Calculated properties

Within r2SCAN+rVV10, the (010) surface of Pb5CdS6 [C2/m] (18.5 Å film) is found to have a theoretical band gap of 0.84 eV.